Calculations on Cs2ZrBr5I (I4mm) (-1.6% biaxial strain in the (100) plane) with rev-vdW-DF2 yield a V/N of 36.7 Å3/atom.